First-principles data

Crystal, Symmetry, System, Functional, Remark, Energy of formation [eV per atom]
NbWS2Se2, "Cm, No. 8", "two-dimensional structure, 1 layer", r²SCAN, doubtful: it includes the strain energy of another functional's geometry, -0.9
ordered Mg0.25Cd0.75O, "P-43m, No. 215", -, RPBE, -, -1.3
Ga3Te2S, "C2/m, No. 12", -, r²SCAN+D3(BJ), -, -0.5
Bi5SbSe9, -, sheet, PET-OMat-S (machine-learned potential), -, -0.4
Zr10AlGaSn6, P-31m, -, PET-MAD-S 1.6 (machine-learned potential), -, -0.7
HfSi2N4, "R3m, No. 160", -, PET-MAD-S 1.6 (machine-learned potential), -, -1.1
VCo2NiSi2, "Pmn2_1, No. 31", -, rVV10, doubtful: it includes the strain energy of another functional's geometry, -0.4
GaAlO3, R-3, -, GGA-PBE, doubtful: it includes the strain energy of another functional's geometry, -2.4
Ga2AlN2Sb, "Cm, No. 8", -, r²SCAN, doubtful: it includes the strain energy of another functional's geometry, -0.3
PbSnTe3, R3m, -, GGA-PBE, -, -0.2
Sn4GeC3, P-43m, -, PET-OMAD-S (machine-learned potential), -, 0.8
PtNiSi2, "Pmn2_1, No. 31", -, GGA-PBE, doubtful: it includes the strain energy of another functional's geometry, -0.5
MgZnAsCl, "P3m1, No. 156", -, DFT-LDA, doubtful: it includes the strain energy of another functional's geometry, -0.8
NaBiSeTe, "R3m, No. 160", -, GGA-PBE, -, -0.6
RuCoSi2, "P2_1, No. 4", -, GGA-PBEsol, -, -0.7
ScAlO3, "Imma, No. 74", -, optB86b-vdW, doubtful: it includes the strain energy of another functional's geometry, -3.5